Simulation summary

| Formula | Symmetry | Case | Functional | Remark | Theoretical bandgap energy [eV] |
|---|---|---|---|---|---|
| GeSiC | Imm2, #44 | +1.5% uniaxial deformation along [100] | GFN1-xTB (tight binding) | doubtful: the gap is so narrow that the bands may be crossed or inverted | 0.1 |
| GaIn₂AsSb₂ | I-4m2, #119 | - | r2SCAN-L | - | 0.0 |